tetragonal Cs2N3I (space group P4/mbm)
functional: r2SCAN+D3(BJ)
highest Γ-point phonon frequency of the simulation cell: 2111 cm⁻¹